Simulation summary

- third transition structure of aqueous OH⁻ cleaving the Si-O bond of Si(OH)F2-OSi(OH)3 (SiO2 cluster model) with N(CH3)4⁺ present, 3 further explicit waters, etchant at 1 mol/L, its parts already together, associative path; at this point: Si-O breaks: ωB97M-V/SMD//B3LYP-D4 Wiberg bond order between the central Si and the leaving O 0.16, central Si atomic charge (IAO) 2.00 e, leaving-oxygen IAO charge -1.04 e
- second intermediate in the aqueous cleavage of the Si-O bond of SiF3-OZr(OH)3 (a cluster model of a silicate of Zr) by HF2⁻, 3 further explicit waters, etchant at 1 mol/L, associative path; at this point: adduct: ωB97M-V/SMD//B3LYP-D4 Wiberg bond order between the central Si and the leaving O 0.66, central Si atomic charge (IAO) 2.05 e, leaving-oxygen IAO charge -0.87 e
- fourth transition state in the aqueous cleavage of the Si-O bond of Si(OSiH3)F2-OSiH3 (a cluster model of SiO2) by acid hydrolysis with H3O⁺, 6 further explicit waters, etchant at 1 mol/L, associative path; at this point: Si-O breaks: ωB97M-V/SMD//B3LYP-D4 Wiberg bond order between the central Si and the leaving O 0.20, central Si atomic charge (IAO) 2.01 e, leaving-oxygen IAO charge -0.87 e
- intermediate in the aqueous cleavage of the Si-O bond of SiH3-OH by OH⁻, 3 further explicit waters, etchant at 1 mol/L, associative path; at this point: adduct: ωB97M-V/SMD//B3LYP-D4 Wiberg bond order between the central Si and the leaving O 0.49, central Si atomic charge (IAO) 1.02 e, leaving-oxygen IAO charge -0.93 e
- the third transition state in the aqueous cleavage of the Si-O bond of Si(OH)3-OGa(OH)2(H2O) (a cluster model of a silicate of Ga) by acid hydrolysis with H3O⁺, 3 further explicit waters, etchant at 1 mol/L, associative path; at this point: Si-O breaks: ωB97M-V/SMD//B3LYP-D4 Wiberg bond order between the central Si and the leaving O 0.19
- first transition state in the aqueous cleavage of the Si-O bond of SiF3-OGa(OH)2(H2O) (a cluster model of a silicate of Ga) by HF with H3O⁺, 3 further explicit waters, etchant at 1 mol/L, its parts already together, associative path; at this point: Si-F forms: ωB97M-V/SMD//B3LYP-D4 Wiberg bond order between the central Si and the leaving O 0.88, central Si atomic charge (IAO) 2.05 e, leaving-oxygen IAO charge -1.01 e, Wiberg index of the developing Si···F bond 0.19
- third intermediate in the aqueous cleavage of the Si-O bond of Si(OSiH3)(OH)2-OSiH3 (a cluster model of SiO2) by acid hydrolysis with H3O⁺, 4 further explicit waters, etchant at 1 mol/L, associative path; at this point: adduct: ωB97M-V/SMD//B3LYP-D4 Wiberg bond order between the central Si and the leaving O 0.41, central Si atomic charge (IAO) 1.89 e, leaving-oxygen IAO charge -0.84 e
- second activated complex formed when an aqueous HF2⁻ ion cleaves the silicon–oxygen bond of the SiO2 model compound SiF3-OSiH3, 1 further explicit water, etchant at 1 mol/L, associative path; at this point: Si-O forms: ωB97M-V/SMD//B3LYP-D4 Wiberg bond order between the central Si and the leaving O 0.61, central Si atomic charge (IAO) 2.04 e, leaving-oxygen IAO charge -0.98 e, Wiberg index of the developing Si···O bond 0.05
- intermediate 1 in the scission of the Si-O bond of SiO2 (cluster model Si(OSiH3)F2-OSiH3) by the HF2⁻ anion in an aqueous medium, 1 further explicit water, etchant at 1 mol/L, associative path; at this point: adduct: ωB97M-V/SMD//B3LYP-D4 Wiberg bond order between the central Si and the leaving O 0.65, central Si atomic charge (IAO) 2.00 e, leaving-oxygen IAO charge -1.00 e
- first intermediate in the aqueous cleavage of the Si-O bond of Si(OH)3-OH by H3PO4, 6 further explicit waters, etchant at 1 mol/L, associative path; at this point: adduct: ωB97M-V/SMD//B3LYP-D4 Wiberg bond order between the central Si and the leaving O 0.67, central Si atomic charge (IAO) 1.87 e, leaving-oxygen IAO charge -0.88 e